Within DFT-r2SCAN, O at the site of a nitrogen dangling bond with two Si neighbours and one Ga neighbour, near a Si3N4–polar GaN interface (Si3N4/GaN interface #1 (Ga-polar, (0001)), 1.4 Å on the amorphous Si3N4 side) (remark: one site in one model; one charge is only metastable; the glass itself may hold the carrier; the defect moves or rebonds away from this site; the carrier is trapped on other atoms nearby; the same calculation in HSE06 missed its lab check) is found to have a transition level above valence band of GaN (+1/0) of 0.46 eV.
an N vacancy close to the SiO2/GaN interface for the two polar orientations of GaN (3.9 Å from the SiO2/Ga-face GaN(0001) interface (interface 1), on the GaN side) was studied in HISS (remark: one site in one model; a metastable level in HSE06; the same calculation in HSE06 missed its lab check), where its transition level above valence band of GaN (+3/+2) equals 0.94 eV and its transition level above valence band of GaN (+2/+1) equals 0.86 eV.
Within HISS, an interface-adjacent O interstitial in the Al2O3/GaN(0001) heterostructure (0.0 Å into the GaN from interface 2, the N face, (000-1), of GaN against Al2O3, bonded to 3 Ga at charge +2, bonded to 3 Al at charge -2) (remark: one site in one model; its depth differs with its charge; the same calculation in HSE06 missed its lab check) is found to have a transition level above valence band of GaN (0/-2) of 2.09 eV.
an N vacancy near the interface of Al0.5Ga0.5N strained in-plane to the GaN(0001) lattice (interface 1: Ga-polar GaN(0001) in contact with Al0.5Ga0.5N, site 3.5 Å into Al0.5Ga0.5N with 2 Al and 2 Ga neighbours) was studied in DFT-HSE06 (remark: one site in one model; this method missed its lab check), where its transition level above valence band of GaN (+3/+1) equals 0.63 eV, its transition level below conduction band of GaN (+3/+1) equals 2.58 eV, its transition level above valence band of Al0.5Ga0.5N (+3/+1) equals 0.92 eV and its transition level below conduction band of Al0.5Ga0.5N (+3/+1) equals 3.23 eV.